Computed values

## In0.25Al0.0625Ga0.6875Sb/GaAs1−xSbx (x = 0.8125) heterojunction, (001) orientation, at the in-plane lattice constant of GaSb
HSE06 + SOC results
E_c(GaAs0.1875Sb0.8125) - E_c(In0.25Al0.0625Ga0.6875Sb): -0.205 eV
E_v(In0.25Al0.0625Ga0.6875Sb) - E_v(GaAs0.1875Sb0.8125): 0.092 eV
calculated band gap E_g of In0.25Al0.0625Ga0.6875Sb: 0.484 eV
calculated band gap E_g of GaAs0.1875Sb0.8125: 0.371 eV